{"formula": "reaction SiH(CH3)3* → SiH(CH3)2* + CH3* on Ir(111) precovered with 2.5 Me-amd per nm²", "case": "1.61 nm² cell, Me-amd: N,N'-dimethylacetamidinate", "xc": "RPBE//rev-vdW-DF2", "remark": "the clean surface's value is doubtful; the clean surface's cell may differ in width", "transition-state destabilisation relative to the clean surface, both energies referenced to the gas (positive = less stable) [eV]": 1.70}
{"formula": "the reaction Ru(CH2CHCHCH2)(CO)3* → Ru(CH2CHCHCH2)(CO)2* + CO* on Ru(0001) precovered with 7.5 CO per nm²", "case": "1.59 nm² cell", "xc": "rev-vdW-DF2", "remark": "this method missed its lab check on clean surfaces' barriers; the saddle has no imaginary mode on a rigid slab; it binds differently on the clean surface", "transition-state destabilisation relative to the clean surface, both energies referenced to the gas (positive = less stable) [eV]": 0.41}
{"formula": "the reaction H2O2* → 2 OH* on Rh(111) precovered with 1.9 (MeCp) per nm²", "case": "1.57 nm² cell", "xc": "RPBE//rev-vdW-DF2", "remark": "the clean surface's value is doubtful; the clean surface's cell may differ in width; the top lies below the separated reactants or products", "transition-state destabilisation relative to the clean surface, both energies referenced to the gas (positive = less stable) [eV]": -0.07}
{"formula": "the reaction Si3H8* → SiH3SiH2SiH2* + H* on Co/Si-terminated CoSi(100) precovered with 3.4 CO per nm²", "case": "1.17 nm² cell", "xc": "r2SCAN+rVV10//rev-vdW-DF2", "remark": "the same calculation in rev-vdW-DF2 missed its lab check on clean surfaces' barriers; the slab's lower magnetic state isn't used; the clean surface's value is doubtful", "transition-state destabilisation relative to the clean surface, both energies referenced to the gas (positive = less stable) [eV]": 1.05}
{"formula": "reaction Mo(CH2CHCH2)Cp(CO)2* + O* → Mo(CH2CHCH)Cp(CO)2* + OH* on Mo(110) precovered with 9.1 O per nm²", "case": "periodic surface cell of 1.75 square nanometres", "xc": "RPBE//rev-vdW-DF2", "remark": "the layer rearranges into a higher form than its reference, and a lower one may exist; the clean surface's cell may differ in width; it binds differently on the clean surface", "transition-state destabilisation relative to the clean surface, both energies referenced to the gas (positive = less stable) [eV]": 2.84}
{"formula": "Cl loss from WCl5* to give WCl4* and Cl* on the Si-terminated (112) facet of tetragonal-phase WSi2 already covered by 6.4 Cl adatoms per nm²", "case": "periodic surface cell of 1.24 square nanometres", "xc": "r2SCAN+rVV10//rev-vdW-DF2", "remark": "the same calculation in rev-vdW-DF2 missed its lab check on clean surfaces' barriers; the layer has a lower arrangement that the search missed; the saddle has no imaginary mode on a rigid slab; the surface itself rearranges; the layer rearranges into a lower form than its reference; may include a further rebuilding of the surface; it binds differently on the clean surface", "transition-state destabilisation relative to the clean surface, both energies referenced to the gas (positive = less stable) [eV]": 3.68}